Computed values

| Crystal | Symmetry | System | Method | Remark | Result |
|---|---|---|---|---|---|
| SrZnGa4 | P6/mmm | - | PBEsol | - | density of states within about 0.2 eV of the Fermi level 0.419 states/eV per atom; Drude plasma energy (mean over directions) 6.665 eV; Drude plasma energy (in the basal plane) 7.532 eV; Drude plasma energy (along c) 4.451 eV; resistivity times mean free path, ρλ (mean over directions) 10.92 10⁻¹⁶ Ω m²; resistivity times mean free path, ρλ (in the basal plane) 9.070 10⁻¹⁶ Ω m² |
| YLuPSbO8 | I-4m2 | on the lattice of YLuPAsO8 | HSE06 | - | theoretical band gap 5.26 eV |
| Y3Au2Ag | P4/mmm | - | PBEsol | - | resistivity times mean free path, ρλ (along c) 13.51 10⁻¹⁶ Ω m² |
| V3Cr | P4/mmm | on the lattice of Ta3Cr | r2SCAN | doubtful; without LO-TO splitting | highest zone-center phonon 208 cm⁻¹ |